DFT results

Tc3Ni (P63/mmc) was studied in DFT-r2SCAN, where its formation energy from the elements equals -0.12 eV atom⁻¹.